Calculated properties

crystal; symmetry; system; functional; remark; result
CuInAl3GaO8; #160; biaxial ε∥ = -1.5%, (0001) plane; HSE06; -; theoretical bandgap 1.62 eV
Ni-Pt-Cu-Ga compound NiPt5Cu4Ga2; #12; -; LDA; -; mean density of states in a window of roughly ±0.4 eV centred on EF 0.460 states/eV per atom
La-Pd-Cu-Zn compound LaPdCuZn; #160; biaxial ε∥ = -2.4%, (11-20) plane; HISS; -; mean atomic volume 19.9 Å³ per atom
tungsten vanadium silicide WVSi4; #129; -; r2SCAN; -; "mass per unit volume 7.387 g/cm3; mean nearest-neighbour distance 2.543 Å; cell parameter a 3.169 Å; cell parameter along the c axis 15.54 Å; mean bond length between the V site and its 10 nearest neighbours 2.564 Å"
Ca-Sc-Rh compound CaScRh2; #123; -; OFR2; -; mean atomic volume 17.8 Å³ per atom
tungsten zirconium titanium nitride WZr2TiN2; #38; -; SevenNet-0 (machine-learned potential); -; formation energy per atom -0.91 eV per atom
WNb2C2Si; #194; -; PBEsol; -; mean atomic volume 12.5 Å³ per atom
Ta-Cu-Ir-Al compound Ta2Cu3IrAl2; #99; -; PBEsol; without LO-TO splitting; highest optical phonon frequency at Γ 334 cm⁻¹